With r²SCAN+rVV10, we obtain for Ba$_2$HfSe$_2$S$_2$ in I4/mmm a band gap pressure coefficient of -48.1 meV/GPa, a theoretical band gap volume deformation potential of 2.87 eV, a theoretical hydrostatic deformation potential of the lowest direct gap (dE/d ln V) of 2.87 eV and a bulk modulus under hydrostatic loading of 59.7 GPa.